formula  system  functional  remark  result
disordered RuO2 layer on Ru(0001), with 3.8 OH per nm² (a model of ruthenium's native oxide)  reaction HfCl4 → HfCl3* + Cl* at a full inhibitor layer of (dimethylamino)trimethylsilane (bound by SiMe3(NMe2) + H* → SiC3H9* + C2H7N; 2.5 per nm²), less one molecule per cell,, 1.57 nm² cell, gas at 10 Pa  transition-state theory on r2SCAN+rVV10  not checked against measurements; one patch of a glass that a learned potential made; with estimated vibrations  log10 of the prefactor of the reaction from the adsorbed state in s⁻¹ at 250 °C 13.1; log10 of the forward rate constant from the adsorbed state (s⁻¹) at 250 °C -2.0
H-capped silicon (100)-(2×1) surface, one H on each atom of the dimers  Si3H8 adsorbed, 1.18 nm² surface unit cell  rev-vdW-DF2//r2SCAN+rVV10  not checked against measurements  molecular E_ads, negative for exothermic adsorption -0.45 eV
fragmentation of gaseous RhF(NH2)⁺ to Rh(NH2)⁺ and a neutral F atom  -  ωB97M-V//ωB97X-D3(BJ)  not checked against measurements; a ground state's spin is unsure  0 K dissociation energy 2.54 eV
gaseous IrCl⁺  quartet, cation of: iridium monochloride  B2GP-PLYP-D3(BJ)//ωB97X-D3(BJ)  the doublet is spin-contaminated, so the true gap may differ much  doublet–quartet electronic energy gap (ED − EQ) 0.44 eV
rutile TiO2 with 1 Ti replaced by Be and 2 by Sb in a supercell of 8 formula units  space group P1, fully optimized lattice, most stable atomic arrangement found  r2SCAN+rVV10  not checked against measurements; the rutile cell is partly reconstructed  fractional contribution of oxygen to the valence band edge 0.98; CBM Ti fraction 0.63; CBM O fraction 0.20; CBM Sb fraction 0.17
initially bare bixbyite Y2O3(111) surface after replacement of 3.1 O/nm² with Cl (2 Cl per O replaced)  reaction O(surface) + 2 HCl(g) → 2 Cl(surface) + H2O(g), surface unit cell of 1.94 nm²  r2SCAN+rVV10  not checked against measurements; a rebuilt layer, which a real surface needn't reach  integral reaction energy at this coverage, averaged from zero coverage -3.27 eV; mean ΔE_rxn from 1.5 nm⁻² up to this coverage -2.73 eV
TiN(100) surface carrying 2.8 adsorbed chlorine atoms per nm², with no adsorbates beforehand  surface unit cell of 0.71 nm²  r2SCAN+rVV10  from a provisional projection  initial-state average ICOHP of the back bonds to N left unbroken, for surface Ti that gains 1 added Cl neighbors -3.52 eV; mean ICOHP per intact Ti–N back bond in the modified surface, surface Ti carrying 1 added Cl -3.03 eV
an O vacancy near the interface of SiO2 on Si(001)  0.0 Å into the Si from interface 1, total charge 0, reaction: Si-Si + H2 → Si-H + H-Si  HISS  one path at one site in one model; the products have a lower arrangement; not checked against measurements  energy of the final state with respect to the neutral site plus free H2 0.61 eV
N + Tl system (two neutral atoms in free space)  lowest electronic state found, relative to the separated-atom limit  scalar-relativistic LDA  not checked against measurements; lacks spin-orbit coupling, which matters here  interaction energy at a separation of 0.8 Å 168.6 eV; interaction energy at a separation of 0.9 Å 101.9 eV; interaction energy at a separation of 1 Å 61.88 eV; interaction energy at a separation of 1.1 Å 37.10 eV; interaction energy at a separation of 1.2 Å 21.58 eV; interaction energy at a separation of 1.3 Å 11.89 eV
β-Si3N4(0001) with 6.0 surface NH2 and 6.0 surface NH species per square nanometre  reaction N-H* + SiH4 → N-SiH3* + H2 (first ligand exchange), surface cell area 1.50 nm²  r2SCAN+rVV10  -  bond distance of the new Si-N bond in the product state 1.71 Å
surface reaction CH3CC_ads → CH2CC_ads + H_ads on single-crystal Mo(111)  -  harmonic transition-state theory on RPBE//rev-vdW-DF2  -  base-10 logarithm of the forward reaction rate constant in s⁻¹ at 200 °C 8.8; base-10 logarithm of the forward reaction rate constant in s⁻¹ at 300 °C 9.5; base-10 logarithm of the forward reaction rate constant in s⁻¹ at 400 °C 10.0; log10 of the reverse rate coefficient in s⁻¹ per surface site at 300 °C, for unit coverages of the reacting species 5.4
an isolated pair of neutral Ca and Zn atoms  lowest electronic state found, relative to the separate atoms  scalar-relativistic r2SCAN  not checked against measurements  interaction energy at a separation of 3 Å 0.001 eV; interaction energy at a separation of 3.25 Å -0.105 eV
bare anatase TiO2(101)  reaction Ti* + NbF5(g) → [1 Nb in Ti's place, with 1 F adsorbed]* + TiF4(g) at a top Ti atom (originally bonded to 5 O), 1.55 nm² cell  rev-vdW-DF2//r2SCAN+rVV10  not checked against measurements  reaction energy of the conversion -0.74 eV
rocksalt magnesium oxide  Hf substitutional on Mg, ground-state configuration in each charge state  hybrid DFT (HSE06)  the supercell may bias an open shell's anisotropy; not checked against measurements  lowest (most negative or least positive) strain derivative of the formation energy among defect orientations, (001) biaxial tension, charge state +1, Fermi level at the valence band maximum -154 meV/%; largest (most positive) strain derivative of the formation energy among defect orientations, (001) biaxial tension, charge state +1, Fermi level at the valence band maximum -105 meV/%; strain derivative of the defect formation energy for uniaxial stress along [110] (tensile strain positive), charge state +1, EF at the VBM, minimum over defect orientations -73 meV/%; max ∂E_form/∂ε for [110] uniaxial stress, tension positive, maximum taken over orientations, charge state q = +1, εF = VBM -50 meV/%
LaF3(0001)  reaction La* + 3 F* + 2 Zn(C2H5)2(g) → La vacancy + LaF(C2H5)2(g) + 2 ZnF(C2H5)(g) at a top La atom (originally bonded to 9 F), 1.33 nm² cell  RPBE//r2SCAN+rVV10  r2SCAN+rVV10 missed its lab check on which materials etch  net reaction energy per atom removed 6.10 eV
amorphous In-Ga-Zn-O (In:Ga:Zn = 2:1:3)  10 O atoms (those within 4 Å of the defect) at an O vacancy (charge +2; the missing O was bonded to 2 In, 1 Ga and 1 Zn; nearest metals In at 2.4 Å, In at 2.5 Å, Zn at 2.6 Å, Ga at 2.8 Å and Zn at 2.9 Å)  DFT (r2SCAN)  not checked against measurements; a learned potential made the glass; without the cell's charged background, about 0.2 eV higher per unit of positive charge  mean initial-state O 1s core-level shift (CLS) in binding energy vs. the same atoms without the defect 0.26 eV
borophosphosilicate glass with three B and two P to 14 Si (modelled as Si28B6P4O75)  reaction B-O + H2 → B-H + H-O of one molecule with one B-O bond, at one 1.35 Å bond picked as typical, with the attacked B bonded to 3 O, and the leaving O to 1 B and 1 Si at an angle of 149° to the bond  r2SCAN+rVV10  the glass is a bond-switching model  zero-point vibrational energy correction for the pre-reactive complex with respect to the separated molecule and glass 0.08 eV
CoCp2 adsorbed on amorphous SiO2 with 4.1 Si-CH3 per nm²  coverage 0.69 per nm², intact  rev-vdW-DF2//r2SCAN+rVV10  not checked against measurements; one small patch, and a learned potential made the glass  electronic adsorption energy ΔE_ads, exothermic negative -0.46 eV
Cl⁺ + Be + 2e⁻ channel in the electron ionization of gas-phase BeCl  -  ωB97M-V//ωB97X-D3(BJ)  not checked against measurements  reaction threshold energy from thermochemistry at 0 K 16.84 eV
one Na atom on a substrate-free 1H-NbS2 single layer with an isolated S vacancy in the upper atomic plane of S  at the highest point of the minimum-energy path through the sheet  rev-vdW-DF2  -  E_def(sheet) 3.76 eV
zincblende SiGe  native Si interstitial, an ordered alloy, charge -1, spin 1/2, about C1 symmetry, nucleus: Si with 4 Si at 2.35 to 2.46 Å and 1 Ge at 2.53 Å, part of the defect, 2.53 Å from the atom with the most spin  hybrid DFT (HSE06)  the state is in doubt; probably depends on the cell's size  Voronoi spin population of the atom 0.031 electrons; l = 0 projected spin population in the atom's PAW sphere -0.003 electrons; l = 1 component of the spin population in the atom's PAW sphere -0.007 electrons; d-orbital spin population in the atom's PAW sphere 0.011 electrons
a-HfO2 with a surface OH coverage of 6.7 per nm²  MoO2Cl2 adsorbed on a full inhibitor layer of ethanol (bound by EtOH + OH* → C2H5O* + H2O; 5.9 per nm²), 1.19 nm² surface unit cell  rev-vdW-DF2//r2SCAN+rVV10  not checked against measurements; one patch of a glass that a learned potential made  molecular E_ads, negative for exothermic adsorption -0.46 eV
the reaction Ru(EtCp)(dmpd)* → Ru(dmpd)* + (EtCp)* on Ru(0001) precovered with 0.6 (EtCp) per nm²  1.59 nm² cell, dmpd: 2,4-dimethylpentadienyl  r2SCAN+rVV10//rev-vdW-DF2  the same calculation in rev-vdW-DF2 missed its lab check on clean surfaces' barriers; DFT didn't follow the whole path; the saddle is mainly another motion than the bond's breaking  activation barrier relative to the adsorbed reactant 1.10 eV
gaseous Ta(NH2)3  name: triamidotantalum  CCSD(T)//ωB97X-D3(BJ)  not checked against measurements; spin-contaminated; more diffuse functions might bind the anion more; the ion is at best metastable  adiabatic electron affinity 0.05 eV; vertical detachment energy of the anion 0.25 eV
the gas-phase dissociative ionization e⁻ + W(CO)2(PH3) → W(CO)2⁺ + PH3 + 2 e⁻  -  CCSD(T)//ωB97X-D3(BJ)  not checked against measurements; some of this molecule's thresholds have a large triples correction; a ground state's spin is unsure  reaction threshold energy from thermochemistry at 0 K 9.42 eV
splitting of a free TaHCl molecule into neutral TaCl and H fragments  -  B2GP-PLYP-D3(BJ)//ωB97X-D3(BJ)  not checked against measurements; includes a large, rough spin-orbit shift; a ground state's spin is unsure; spin-contaminated  0 K bond dissociation energy 2.83 eV
gaseous Mo(EtCp)(CO)2(NO)  name: dicarbonyl(ethylcyclopentadienyl)(nitrosyl)molybdenum  r2SCAN-D4//ωB97X-D3(BJ)  not checked against measurements  E(neutral) − E(anion) with both at the neutral equilibrium geometry 0.31 eV; adiabatic electron affinity 0.94 eV; vertical detachment energy of the anion 1.53 eV
low-density amorphous structure of InGaZnO4 at 5.24 grams per cubic centimetre  O atom (bonded to 1 In, 2 Ga and 1 Zn; 2.87 Å from the defect) at an O vacancy holding one H (charge +1; as H on metal; the missing O was bonded to 1 In and 2 Zn; nearest metals Zn at 1.8 Å, In at 2.2 Å, Zn at 2.9 Å, Ga at 3.1 Å and Ga at 3.2 Å)  DFT (r2SCAN)  not checked against measurements; a learned potential made the glass; without the cell's charged background, about 0.2 eV higher per unit of positive charge; with the core hole its sign may differ  initial-state contribution to the O 1s binding energy shift from the average over O atoms in the defect-free film 0.91 eV; initial-state oxygen 1s core-electron binding energy minus that of the same atom without the defect 0.04 eV
gaseous CuCp(py)⁺  doublet, cation of: (cyclopentadienyl)(pyridine)copper  ωB97X-D3(BJ)  -  Hirshfeld charge of the copper atom 0.52 e; Hirshfeld charge on the Cp ligand 0.16 e; Hirshfeld charge on the pyridine ligand 0.32 e; Cu Hirshfeld spin population 0.33; Hirshfeld ρ_spin(Cp) 0.65; Hirshfeld spin population on the pyridine ligand 0.02
SiH2(NMe2)2 adsorbed on hydroxylated α-Al2O3(0001), with 15.3 bridging OH per nm²  associative (non-dissociative) adsorption at 0.73 nm⁻²  r2SCAN+rVV10  not checked against measurements  electronic adsorption energy ΔE_ads, exothermic negative -0.68 eV
an isolated pair of neutral Cr and I atoms  lowest electronic state found, positive if the I end is positive  scalar-relativistic r2SCAN  -  dipole moment at R = 0.3 Å 2.03 D; dipole moment at R = 0.35 Å 0.64 D; dipole moment at R = 0.4 Å -0.29 D; dipole moment at R = 0.45 Å -2.15 D; dipole moment at R = 0.5 Å -1.54 D; dipole moment at R = 0.6 Å -1.53 D
N on the O site at the 180° ferroelectric domain wall on the (100) plane in tetragonal PbTiO3  biaxially clamped to SrTiO3 along a and b, defect charge state -1, located at (0, 0.5, 0.5) of the paraelectric parent cell, periodic wall area 65 Å² per defect, wall moved without bending  LDA on r2SCAN+rVV10 geometries  not checked against measurements; uncorrected for its images' field, which can attract the wall; may not be converged with the cell's length  migration barrier for the domain-wall step through the defect, easier direction 0.314 eV; ΔE‡ of the domain-wall step through the defect, harder direction 0.352 eV; overall migration barrier of the domain wall past the defect in the easier direction 0.408 eV; overall barrier to wall passage through the defect, higher-barrier direction 0.409 eV